Computed values

monoclinic Ag2PbS2Se2Ti in C2 | DFT-LDA | energy of formation -0.55 eV/atom
tetragonal Ni2PdSn in P4/mmm | r2SCAN meta-GGA | energy of formation -0.21 eV/atom
tetragonal Cu5InSb in P4/mmm | BEEF-vdW | energy of formation 0.11 eV/atom
orthorhombic CSi3W4 in Fmm2 | PET-MAD-S 1.6 (machine-learned potential) | energy of formation 0.16 eV/atom
trigonal CGe3SnTi3 in P3m1 | SCAN (remark: doubtful: it includes the strain energy of another functional's geometry) | energy of formation 0.37 eV/atom
orthorhombic CeGa6Ir2La in Amm2 | OFR2 | energy of formation -0.68 eV/atom
tetragonal Ag4AlZn2 in I4/mmm | MACE-MPA-0 (machine-learned potential) (remark: doubtful: it relaxed to a cell whose proportions differ from the given one's by over 8%) | energy of formation 0.00 eV/atom
cubic F6GaSc in Fm-3m | BLYP (remark: doubtful: it includes the strain energy of another functional's geometry) | energy of formation -3.50 eV/atom